Computed values

HISS predicts that PbSnNi2O6 in R3 (remark: doubtful: the cell and its end members may not have kept one structure) has an energy of mixing from NiSnO3 and NiPbO3 in the R-3 structure of -122.9 meV/atom.